DFT results

r²SCAN+rVV10 predicts that ScIrSbTe5 [C2/m, No. 12] has a net magnetization of 0.00 μ_B/atom.
r²SCAN predicts that SrGaS3 [Pbca, No. 61] has a net magnetization of 0.00 μ_B/atom.
r²SCAN predicts that Ti2Sb [I4/mmm, No. 139] has a net magnetization of 0.00 μ_B/atom.
r²SCAN gives HfNbNi2 [R3m, No. 160] (remark: the magnetic order is undecided) a net magnetization of 0.02 μ_B/atom.